DFT results

[r2SCAN+rVV10] monoclinic LiZr₂Te₄(001) surface [P2/m], alternative termination: γ_surf = 0.4 J/m^2
[r²SCAN] Fe3Co3Ge2 [Pmmm], (001) surface: γ_surf = 1.7 J/m^2
[r²SCAN] tetragonal HfTiRu₂(101) surface [P4/mmm]: γ_surf = 2.8 J/m^2
[r²SCAN] hexagonal PrInO₃(21-30) surface [P6₃cm]: γ_surf = 1.0 J/m^2
[r²SCAN] Ir2VSn [I4/mmm], (111) surface: γ_surf = 1.9 J/m^2
[r²SCAN] monoclinic Hf₂Fe₇(010) surface [C2/m]: γ_surf = 2.5 J/m^2
[r²SCAN] hexagonal Sc₅Ge₃N(10-12) surface [P6₃/mcm]: γ_surf = 1.4 J/m^2
[r²SCAN] TiGe [Pnma], (001) surface: γ_surf = 1.3 J/m^2
[r²SCAN] Ca6Ga7O16 [I-43d], (100) surface: γ_surf = 0.7 J/m^2
[r²SCAN] orthorhombic Tb₂NiRh₂(021) surface [Cmce], non-spin-polarized: γ_surf = 1.5 J/m^2
[r2SCAN+rVV10] Cd3ZnTe4 [I-42m], (110) surface: γ_surf = 0.4 J/m^2
[r²SCAN] rhombohedral Ag₂ZrTeO₆(0001) surface [R3]: γ_surf = 0.3 J/m^2
[r2SCAN+rVV10] trigonal In₂MoO₆(10-11) surface [P321]: γ_surf = 1.1 J/m^2
[r²SCAN] triclinic LiAl₇Ti₈N₁₆(301) surface [P-1]: γ_surf = 1.4 J/m^2
[r2SCAN+rVV10] monoclinic K₂WO₄(310) surface [C2/m]: γ_surf = 0.4 J/m^2
[r2SCAN+rVV10] Sr4SnN4 [P-1], (110) surface: γ_surf = 1.0 J/m^2